{"compound": "α-cristobalite SiO2(101) with a single-silanol surface concentration of 4.9 × 10¹⁴ cm⁻²", "system": "reaction O-H* + BCl3 + NMe3 → O-BCl2* + NMe3·HCl (first ligand exchange), 1.63 nm² supercell", "method": "transition-state theory on rev-vdW-DF2//r2SCAN+rVV10", "remark": "r2SCAN+rVV10 missed its lab check on barriers; a higher saddle may lie on the way; other bonds change too", "log10 of the rate constant of crossing the barrier in s⁻¹ (from the adsorbed state, 100 °C)": 4.3, "log10 of the rate constant of crossing the barrier in s⁻¹ (from the adsorbed state, 200 °C)": 6.5, "log10 of the rate constant of crossing the barrier in s⁻¹ (from the adsorbed state, 300 °C)": 7.9, "log10 of the rate constant of crossing the barrier in s⁻¹ (from the adsorbed state, 400 °C)": 8.9}
{"compound": "(001)-(2×1) surface of Ge, clean away from the reaction site", "system": "reaction NH2* → NH* + H* (decomposition of an adsorbed fragment; the group's H moves to a surface Ge atom that is two bonds from its site, and its N atom bonds to a surface Ge atom that is bonded to its site) at neighbouring atoms of two dimers in one row (Ge-NH2 and Ge-H), 2.56 nm² surface cell", "method": "transition-state theory on HSE06-D3(BJ)//r2SCAN+rVV10", "remark": "r2SCAN+rVV10 missed its lab check on barriers; a spin crossing wasn't calculated; a state with two lone dangling bonds may have a lower, spin-polarized form; may be too high, as neighbouring dimers tilt alike at a saddle", "log10 of the rate constant of crossing the barrier in s⁻¹ (300 °C)": -5.1, "log10 of the rate constant of crossing the barrier in s⁻¹ (400 °C)": -2.5, "log10 of the rate constant of crossing the barrier in s⁻¹ (500 °C)": -0.6}
{"compound": "H-terminated Si0.5Ge0.5(100)-(2×1) with one H per dimer atom", "system": "etch step (*Ge)(*Si)(*SiH)GeF + HF(g) + H2O(g) → (*Ge)(*SiH)GeF2 + *SiH + H2O(g) (HF breaking the Ge-Si back bond, with H2O as the proton's relay), bond cleavage at the Ge initially bound to F (1.77 Å), Si (2.40 Å), Si (2.47 Å) and Ge (2.44 Å), the broken bond being 2.40 Å long, 1.22 nm² cell", "method": "transition-state theory on HSE06-D3(BJ)//r2SCAN+rVV10 with a ωB97M-V cluster correction", "remark": "r2SCAN+rVV10 missed its lab check on barriers; one random arrangement of the alloy", "log10 of the rate constant of crossing the barrier in s⁻¹ (from the adsorbed state, 25 °C)": -20.8, "log10 of the rate constant of crossing the barrier in s⁻¹ (from the adsorbed state, 250 °C)": -7.0, "log10 of the rate constant of crossing the barrier in s⁻¹ (from the adsorbed state, 600 °C)": 0.3}